compound; space group; system; theory; remark; result
Sr2RuGeO6; I4/m, no. 87; -; MACE-MPA-0 (machine-learned potential); without LO-TO splitting; highest zone-center phonon frequency 673 cm-1
WMoGe2Si2; Cm, no. 8; (010) biaxial strain, ε = -3%; GGA-PBE; -; "density of states within about 0.4 eV of the Fermi level 0.177 states/eV per atom; energy relative to the unstrained cell 37.53 meV/atom; mean in-plane stress, positive in tension -14.46 GPa"
Mg2ZrGeO6; R3, no. 146; -; MACE-MPA-0 (machine-learned potential); -; lowest optical phonon at the zone centre (negative if imaginary) 200.4 cm⁻¹
double perovskite LiBa2ReO6; -; -; r²SCAN; -; "Poisson's ratio (Hill average) 0.279; longitudinal speed of sound in a polycrystal 4.776 km/s; transverse speed of sound in a polycrystal 2.643 km/s; elastic Debye temperature 369.1 K"
Ti2NbAlC2; P3m1; -; GGA-PBEsol; doubtful: it includes the strain energy of another functional's geometry; formation energy -0.8 eV/atom
MnP-type MoAs; Pnma; -; rSCAN; doubtful: it includes the strain energy of another functional's geometry; formation energy -0.3 eV/atom
MgZnO2 (magnesium zinc oxide); R-3m, no. 166; -; GGA-PBEsol; -; "lowest optical phonon at the zone centre (negative if imaginary) 165.1 cm⁻¹; mean electronic relative permittivity 4.030; long-wavelength refractive index (mean over directions) 2.007; birefringence (extraordinary less ordinary index) -0.018"
zinc thioindate; P6_3mc, no. 186; -; r2SCAN+rVV10; without LO-TO splitting; highest zone-center phonon frequency 385 cm-1
Hf2ZrS6 (hafnium zirconium sulfide); -; isolated sheet, isotropic in-plane strain of -2%; GGA-PBEsol; -; ionization energy 6.1 eV
Hg2Zn2SeTe3; Pm, no. 6; (001) biaxial strain, ε = -2%; PET-OMAD-S (machine-learned potential); -; "energy relative to the unstrained cell 6.099 meV/atom; mean in-plane stress, positive in tension -1.684 GPa"
GeSi3O8; P3, no. 143; (10-10) biaxial strain, ε = +1%; PET-OMat-S (machine-learned potential); -; "energy relative to the unstrained cell 1.159 meV/atom; mean in-plane stress, positive in tension 2.304 GPa"
In3AlN4 (indium aluminum nitride); Cm, no. 8; (001) biaxial strain, ε = -1.5%; GGA-PBEsol; -; "hole mass (harmonic mean over directions) 0.188 m_e; energy relative to the unstrained cell 4.793 meV/atom; mean in-plane stress, positive in tension -3.616 GPa"
In2Ag3Sn2; C2/m; +2.25% shear strain between [100] and [010]; PBE+SOC; -; "density of states within about 0.2 eV of the Fermi level 0.336 states/eV per atom; energy relative to the unstrained cell 0.498 meV/atom; shear stress 0.169 GPa"
TaNbO5 (tantalum niobium oxide); Pm, no. 6; under uniaxial strain of +3% in the [001] direction, other dimensions fixed; GGA-PBE; doubtful; mean electron effective mass 0.55 m_e
orthorhombic NiGe; Pnma; -1% biaxial strain in the (001) plane; GGA-PBEsol; -; "longest distance from Ge to its first shell of neighbours 2.490 Å; strain normal to the (001) plane 1.346 %"
W2MoO9 (tungsten molybdenum oxide); Cmmm, no. 65; sheared by +2.25% between the [100] and [010] axes; GGA-PBE; -; "energy relative to the unstrained cell 5.883 meV/atom; shear stress 5.977 GPa"
NbSi3C2Ge2; Amm2; at 10 GPa; PET-OMAD-S (machine-learned potential); doubtful: it relaxed to a cell whose proportions differ from the given one's by over 8%; volume 14 Å³/atom
Mg3Ag2Se4 (magnesium silver selenide); P-43m, no. 215; -; PBE+D3(BJ); -; mean electron effective mass 0.10 m_e
Mo4Se3Te5; P3m1, no. 156; -; GGA-PBE; -; computed smallest direct gap 0.818 eV
Na2BiAsSnS6; P3; -; DFT-LDA; -; volume 22 Å³/atom
InGaAlAs3 (indium gallium aluminum arsenide); Imm2, no. 44; -; HSE; -; computed smallest direct gap 1.067 eV
AgCr3F10 (silver chromium fluoride); P6_3mc, no. 186; -; PBE+U; -; largest spin moment on one atom 2.930 μB
Be-Hf compound Be5Hf; P6/mmm, no. 191; sheared by +3% between the [1-100] and [0001] axes; GGA-PBE; -; "mean distance to the nearest neighbour 2.216 Å; shortest distance from Hf to its first shell of neighbours 2.615 Å; longest distance from Hf to its first shell of neighbours 2.880 Å"
SnSiO4; P2; +1% uniaxial strain along [010]; r²SCAN; -; "hole mass (harmonic mean over directions) 5.117 m_e; energy relative to the unstrained cell 0.008 meV/atom; uniaxial stress, positive in tension 0.344 GPa"